Computed values

* amorphous InGaZnO4 cooled from the melt at 3 K/ps, O atom (bonded to 1 In, 1 Ga and 2 Zn; to 1 In, 1 Ga and 1 Zn without the defect; 3.96 Å from the defect) at interstitial H (charge -1; as H on metal; nearest metals Zn at 1.7 Å, Zn at 1.9 Å, In at 2.2 Å, Ga at 2.7 Å and Ga at 3.1 Å): r2SCAN (remark: such values missed their lab check; a learned potential made the glass; usually not the lowest form at this charge; includes a lasting rearrangement of the glass) quadrupole coupling C_Q of ¹⁷O -2.73 MHz, field-gradient asymmetry η 0.82